DFT results

Calculations on a film of NdPt₂(100) on CdF₂(110), coincidence cell 2 with r2SCAN+rVV10 yield a shortest distance across the interface of 2.27 Å and a dipole potential step across the interface of -0.580 eV.
Calculations on a film of MoSi₂(001) on c-BN(100) with r2SCAN+rVV10 yield a shortest distance across the interface of 1.81 Å and a dipole potential step across the interface of 0.761 eV.
Calculations on trigonal GeO₂(101̄1) contacted by Cu(110) with r2SCAN+rVV10 with HSE06 band edges (remark: this method failed a lab check: a barrier's change between two metals on one substrate) yield an Ec − EF at the interface of 1.34 eV and an EF − Ev at the interface of 4.09 eV.
With r2SCAN+rVV10, we obtain for Fm-3m Co(100) on R-3c InF3(10-14), fit 2 (remark: this method failed a lab check: work of separation) an ideal work of separation (W_sep) of 1.50 J m-2.
With r2SCAN+rVV10 with HSE06 band edges, we obtain for AgInS₂(101) grown on cubic CdSe(110), coincidence cell 2 a ΔEv (AgInS₂ relative to CdSe) of 0.0916 eV and a ΔEc (AgInS₂ relative to CdSe) of 0.155 eV.
With r2SCAN+rVV10 with HSE06 band edges, we obtain for a bilayer with MoO₃ on top of CdI₂ (remark: unreliable, as it has next to no gap; this method failed a lab check: barrier for holes) a ΔEv (CdI₂ relative to MoO₃) of 2.55 eV.
Calculations on a film of TiO₂(112) [I4₁/amd] on ZnO(112̄0) with r2SCAN+rVV10 yield an ideal work of separation (W_sep) of 1.63 J m-2, a shortest distance across the interface of 1.91 Å and a dipole potential step across the interface of 1.20 eV.
With r2SCAN+rVV10 with HSE06 band edges, we obtain for YScO₃(001) contacted by YGa₂(101̄1) (remark: this method failed a lab check: a barrier's change between two metals on one substrate) an Ec − EF at the interface of 2.28 eV and an EF − Ev at the interface of 4.02 eV.
With HSE06 with spin–orbit coupling, we obtain for Ge/AlAs0.5P0.5 on GaAs(110) (remark: this method failed a lab check: barrier for electrons) a ΔEc (AlAs₀.₅P₀.₅ relative to Ge) of -0.141 eV.
Calculations on a film of tetragonal ZrO₂(101) on SrSiO₃(101̄), coincidence cell 3 with r2SCAN+rVV10 yield an ideal work of separation (W_sep) of 1.05 J m-2, a shortest distance across the interface of 2.06 Å and a dipole potential step across the interface of 0.338 eV.
With r2SCAN+rVV10, we obtain for a film of Fe(110) on CdCl₂(0001), coincidence cell 2 (remark: this method failed a lab check: work of separation) an ideal work of separation (W_sep) of 0.702 J m-2.
With r2SCAN+rVV10 with HSE06 band edges, we obtain for LiCl(100) contacted by K(100) (remark: this method failed a lab check: a barrier's change between two metals on one substrate) an Ec − EF at the interface of 1.74 eV and an EF − Ev at the interface of 6.16 eV.
With r2SCAN+rVV10, we obtain for bilayer antimony a work of adhesion (Wad) of 0.349 J m-2, a tangential interface stiffness (Kt) of 79.0 GPa/nm and a vertical gap between the layers' outermost atomic centres of 2.43 Å.
Calculations on rhombohedral TiTa₂C₂ (R3̄m) with r2SCAN yield a shear elastic modulus of 174 GPa and a modulus of elasticity in tension of 427 GPa.
Calculations on orthorhombic CaCdHf₂O₆ (Pmc2₁) with r2SCAN yield a bulk modulus K of 179 GPa.
Calculations on TiO₂(101) [I4₁/amd] grown on GdTaO₄(001), coincidence cell 3 with r2SCAN+rVV10 with HSE06 band edges (remark: 4f levels left out) yield a ΔEv (TiO₂ relative to GdTaO₄) of 0.248 eV and a ΔEc (TiO₂ relative to GdTaO₄) of -1.76 eV.